1. LiNiAsO4 [Cmcm]: r2SCAN+U volume 10.3 Å³/atom
2. CsTlHfO₃ [Cmcm], gap: HSE06, wavelength: 589, thickness: 500: r2SCAN with independent particles and HSE06's gap, where absorption reaches 1 per μm (remark: by direct transitions alone, 0.52 eV above the indirect gap) photon energy at which absorption reaches 1 per μm 4.57 eV
3. Ra₂GaNbO₆ [Fm3̄m]: r2SCAN density 8.63 g/cm³, energy above competing phases 39 meV/atom, cohesive energy 5.74 eV/atom
4. lithium yttrium iodide [C2]: r2SCAN+rVV10 formation energy -1.47 eV/atom
5. AgAuF₈ [P1̄]: PBE density 4.70 g/cm³, energy above competing phases 16 meV/atom, cohesive energy 2.38 eV/atom
6. TlAuCl4 [I4/mcm]: HSE06 calculated least direct gap 1.73 eV
7. TlSbSe₂ [P2₁/m]: r2SCAN+rVV10 bulk modulus 31 GPa
8. Li₆AsF₃ [Cmcm]: r2SCAN calculated band gap 2.67 eV
9. CdMnO₃ [Pnma]: r2SCAN+U calculated least direct gap 0.63 eV
10. ScWBe₂B₂ [P3̄m1]: r2SCAN shear modulus 184.9 GPa, Young's modulus 420 GPa
11. K₃Cu₂FeO₄ [P4₂/n]: r2SCAN volume 19.4 Å³/atom
12. K4HfSe4 [P-43m]: HSE06 formation energy -1.19 eV/atom
13. CeOs₂Si₂ [I4/mmm]: r2SCAN volume 17.2 Å³/atom
14. ScF3 [Pm-3m]: r2SCAN+rVV10 density 2.60 g/cm³, energy above competing phases 9 meV/atom, cohesive energy 5.99 eV/atom [measured: density = 2.5 g/cm³, cohesive energy = 5.86 eV per atom (heats of formation)]
15. SrP3 [C2/m]: HSE06 calculated least direct gap 0.96 eV, density 3.37 g/cm³, energy above competing phases -32 meV/atom
16. CaRhIn [Pnma]: r2SCAN volume 21.8 Å³/atom